Computed values

crystal & symmetry & case & theory & remark & result \\
\hline
rutile SnO2 & P42/mnm & Sc on Sn's site, charge -1, no free-carrier scattering, 1e20 defects/cm³, averaged over directions & r2SCAN + T-matrix and Boltzmann transport & this method missed its lab check on dopants that give free carriers & lattice thermal conductivity κ$_{L}$ at 300 K in the mass-only approximation for defect scattering 41.8 W/m·K \\
α-cristobalite SiO2(101) with 4.9 single silanols per nm² & - & surface O atom (bonded to Si, and to In of the adsorbate; accepting an H bond from O; 0.4 Å below the adsorbate-free surface's top heavy atom) beside the adsorbed product of the step O-H* + InMe3 → O-InMe2* + CH4, coverage 0.61 per nm² & r2SCAN ΔSCF on r2SCAN+rVV10 geometries & its lab check passed, but had no case like this; the product may have lower forms & O 1s core-electron binding energy (CEBE) from the adsorbate-free substrate's vacuum level on a scale anchored to one measured line 536.08 eV; O 1s CLS relative to the substrate component -1.90 eV; initial-state contribution to the O 1s core-level shift relative to the substrate peak -1.24 eV; core-hole screening contribution to the O 1s BE shift relative to the substrate signal -0.66 eV \\
gas-phase reaction CFCl3 → CCl3 + F & - & - & ωB97M(2)//PBE0-D3(BJ) & - & reaction enthalpy for bond cleavage at 298 K 438.6 kJ mol⁻¹ \\
an In vacancy with added H near the interface of amorphous HfO2 on amorphous In3GaZn2O8 & - & 3.2 Å into the amorphous In3GaZn2O8 from interface 1 & HISS & one site in one model; a metastable level in HSE06; the same calculation in HSE06 missed its lab check & ε(-1/-2) − E$_{VBM}$, a-In$_{3}$GaZn$_{2}$O$_{8}$ 1.38 eV \\
gaseous Mo(CO)5(OH2)⁻ & - & doublet, in loosely held pieces, anion of: aquapentacarbonylmolybdenum & ωB97X-D3(BJ) & - & Mo-C distance (min.) 1.939 Å \\
bare, unpassivated NiSi(010) (space group No. 62, Pnma setting, b shortest) & - & Cl atom (in Cl4Si2; bonded to Si, and to Si of the surface) of reacted Si2Cl6 (split into Cl4Si2 (on Ni and Si) and 2 × Cl (on Si)), 0.89 nm⁻² coverage & r2SCAN+rVV10 & the thin slab distorts; the surface is metastable, as it has a lower form; other products may be lower & bond distance R(Cl–Si) 2.27 Å; d(Cl–Si_surf) 2.35 Å; vertical distance above the highest heavy atom of the adsorbate-free surface 2.1 Å \\
gaseous SiCp⁻ & - & singlet, rearranged, anion of: (cyclopentadienyl)silicon & ωB97X-D3(BJ) & a ground state's spin is unsure & Si-C distance (min.) 1.848 Å \\
gaseous WClBr & - & name: bromochlorotungsten & binary-encounter-Bethe (BEB) theory on Hartree-Fock orbitals with an ωB97M-V threshold & not checked against measurements; Hartree-Fock's electronic state may differ from DFT's; a ground state's spin is unsure & peak total electron-impact ionisation cross-section 12.1 Å²; electron energy E$_{max}$ at peak ionization cross section 66 eV \\